compound & symmetry & method & result \\
\hline
zinc bismuth oxide (ZnBi2O6) & P-31m & r2SCAN & enthalpy of formation -0.94 eV per atom \\
ytterbium iron sulfide (Yb2FeS4) & Fd-3m & r2SCAN & density of states within about 0.4 eV of the Fermi energy 0.945 states/eV per atom; spin polarization near the Fermi level 15.43 %; maximum atom-resolved spin moment 3.684 μB \\